Within PBEsol, Ag4SnSb [P4/mmm] (+1.5% biaxial strain in the (110) plane, other dimensions held) (remark: without LO-TO splitting) is found to have a highest zone-center phonon frequency of 135 cm⁻¹.

Within rigid-ion Morse (force field), Sr5CaO6 [C2/m] is found to have a volume of 16.4 Å³ per atom.

Within PBEsol, HfMo3N4 [I4/mmm] (on the lattice of HfTi3N4) is found to have a density of states within about 0.2 eV of the Fermi level of 0.605 states/eV per atom.

Ag2ZnSnS4 [I-42m] was studied in HSE06, where its volume equals 23.2 Å³ per atom.

Within HSE06, Zr2Ru3Sn [P-3m1] is found to have a mean electron effective mass of 0.34 electron masses.

Within LDA, RaSrPd2O6 [P3m1] (remark: doubtful: it includes the strain energy of another functional's geometry) is found to have a formation energy of -1.78 eV per atom.

Within rVV10, 1T-HfSe2 [P-3m1] is found to have a volume of 25.8 Å³ per atom.

Within r²SCAN, MgCd3STe3 [Pm] is found to have a volume of 32.1 Å³ per atom.

Sr4AsP11 [P1] was studied in r²SCAN (remark: doubtful), where its mean electron effective mass equals 1.37 electron masses.

Mg3Cu2In [P4/mmm] was studied in MACE-MPA-0 (machine-learned potential), where its lowest optical phonon at the zone centre (negative if imaginary) equals 61.41 cm⁻¹.

TiTe4 [P4/mcc] was studied in PET-OMAD-S (machine-learned potential), where its volume equals 28.4 Å³ per atom.

iron tetranitride [P-1] (-2% biaxial strain in the (001) plane) was studied in PBEsol+DMFT, where its largest lasting moment of a d shell in the paramagnet equals 0.224 μB, its largest instantaneous moment of a d shell equals 1.324 μB and its mass enhancement of the quasiparticles equals 1.408.